Calculated properties

compound	space group	method	remark	highest optical phonon frequency at Γ [cm-1]
MoPtNi2	I-4m2	SevenNet-0 (machine-learned potential)	doubtful: it relaxed to a cell whose proportions differ from the given one's by over 8%; without LO-TO splitting	193
Co4CuSe8	F-43m	MACE-MPA-0 (machine-learned potential)	without LO-TO splitting	253